Mg2ZnS3 (Cc); r²SCAN + spin-orbit coupling; spin-orbit splitting energy Δ_0 of the valence band 0.070 eV; valence-band spin-splitting energy 0.00 meV; CB spin splitting 0.00 meV
Ca7Cu3 (P6_3mc); r²SCAN; plasma energy ħω_p 2.78 eV; Fermi velocity v_F (rms) 3.66 ×10⁵ m/s; figure of merit ρ_0λ 24.6 ×10⁻¹⁶ Ω m²; smallest principal plasma frequency 2.73 eV; maximum plasma energy ħω_p 2.89 eV; best-axis ρλ 23.1 ×10⁻¹⁶ Ω m²